Simulation summary

TM predicts that intermetallic ZrRuCuAl [F-43m] has a formation energy from the elements of -0.4 eV atom⁻¹.